## AgYCaTe3 [C2/m, monoclinic]
r²SCAN+rVV10 results
centre of gravity of the occupied Te 5p states with respect to the top of the valence band: -2.51 eV

## RhPbCsCl6 [P312, trigonal]
r²SCAN+rVV10 results
ΔH_f: -1.37 eV atom⁻¹

## Al9Co2Eu [P6/mmm, hexagonal]
r²SCAN results
mean ε2 over 800–2500 nm (interband only, no Drude term): 22

## BOS [P1, triclinic]
r²SCAN+rVV10 results
computed direct gap E_g^dir: 2.48 eV

## LiCoPO4F [P-1, triclinic]
r²SCAN+U shifted to the HSE06 gap results
refractive index n for 589 nm light polarised at 53° to the c axis: 1.76
589 nm refractive index along an indicatrix axis inclined at 8° to b: 2.05
index of refraction at 589 nm along a principal axis tilted 35° from a: 2.20

## AlAg3Sc4 [R-3m, rhombohedral]
r²SCAN results
interband imaginary permittivity ε″ at 3 eV: 7.9
interband imaginary permittivity ε″ at 5 eV: 7.0

## Ca6PoSe5 [C2/m, monoclinic]
r²SCAN shifted to the HSE06 gap + spin-orbit coupling results
n_∞: 2.32
electronic dielectric constant: 5.39
refractive index n (λ = 589 nm): 2.47
Δn(λ → ∞): 0.001
double refraction for 589 nm light: 0.001
direct absorption edge (α = 1 μm⁻¹): 2.82 eV

## NbTiHf [C2/m, monoclinic]
r²SCAN results
small-sphere absorption in water over the 400–700 nm range: 13 μm²/μm³
small-sphere absorption in water over the 700–1350 nm range: 4.7 μm²/μm³

## IrK3O5 [P3_121, trigonal]
r²SCAN results
mean atomic volume: 17.3 Å³/atom

## Pd6Sb2As [P-62m, hexagonal]
r²SCAN results
density of states at the Fermi energy: 0.63 per eV per atom

## Pt2NiSc2 [Immm, orthorhombic]
r²SCAN results
cohesive energy E_c including the spin-orbit interaction: 5.53 eV atom⁻¹

## ZnAg2Ca4 [R-3m, rhombohedral]
r²SCAN results
unscreened plasma frequency: 3.48 eV
rms Fermi velocity ⟨v_F²⟩^(1/2): 3.68 ×10⁵ m/s
ρλ: 17.6 ×10⁻¹⁶ Ω m²
smallest principal plasma frequency: 3.44 eV
maximum Drude plasma frequency: 3.56 eV
resistivity × MFP along the best axis: 17.4 ×10⁻¹⁶ Ω m²